{"formula": "Y2CoAgBi2", "sg": "R3m", "case": "+2% biaxial strain in the (0001) plane", "xc": "rev-vdW-DF2", "theoretical energy gap [eV]": 0.19}
{"formula": "ordered In0.75Ga0.25P0.75As0.25", "sg": "No. 160", "case": "+2% biaxial strain in the (0001) plane", "xc": "LAK", "theoretical energy gap [eV]": 0.77}
{"formula": "TiVO3", "sg": "R3c", "case": "-0.8% biaxial strain in the (11-20) plane", "xc": "PBE", "theoretical energy gap [eV]": 0.00}
{"formula": "defect chalcopyrite Ga2CdTe4", "xc": "PBE0@PBE", "theoretical energy gap [eV]": 2.38}
{"formula": "lithium barium phosphide (LiBaP)", "sg": "No. 187", "case": "on the lattice of LiBaAs", "xc": "PBE0", "theoretical energy gap [eV]": 2.04}
{"formula": "hafnium zirconium vanadium nitride (HfZr2VN4)", "sg": "No. 99", "xc": "PBEsol", "theoretical energy gap [eV]": 0.00}
{"formula": "Sr2ZrRuO6", "sg": "I4/m", "case": "+0.8% uniaxial strain along [001]", "xc": "PBEsol", "theoretical energy gap [eV]": 0.00}
{"formula": "WMo2ReSe8", "sg": "Pmm2", "case": "-1% biaxial strain in the (010) plane", "xc": "optB86b-vdW", "theoretical energy gap [eV]": 0.00}
{"formula": "Na3Cl2Br", "sg": "No. 187", "case": "+3% biaxial strain in the (0001) plane, other dimensions held", "xc": "GW (G₀W₀@PBE)", "theoretical energy gap [eV]": 6.47}
{"formula": "cesium sulfide (Cs2S)", "sg": "No. 194", "xc": "PBEsol", "theoretical energy gap [eV]": 2.22}
{"formula": "tin lead bromide (SnPbBr4)", "sg": "No. 10", "case": "+3.6% shear strain between [010] and [001]", "xc": "HSE06@PBE", "theoretical energy gap [eV]": 2.73}
{"formula": "4H-SiC", "sg": "No. 186", "case": "started as P63mc (form 1)", "expt.": "band gap = 3.23 eV (4H, 300 K)", "xc": "PBE", "theoretical energy gap [eV]": 2.31}
{"formula": "LaKNBr", "sg": "No. 160", "case": "+0.8% biaxial strain in the (11-20) plane", "xc": "rVV10", "theoretical energy gap [eV]": 1.87}
{"formula": "hafnium chloride (HfCl)", "sg": "No. 166", "xc": "PBE+D3(BJ)", "theoretical energy gap [eV]": 0.00}
{"formula": "ordered Mg0.5Cd0.5SnO3", "sg": "No. 146", "case": "+2% biaxial strain in the (0001) plane", "xc": "HSE06@PBE", "theoretical energy gap [eV]": 2.85}
{"formula": "ordered Mg0.5Hg0.5F2", "sg": "No. 65", "xc": "r2SCAN", "theoretical energy gap [eV]": 2.61}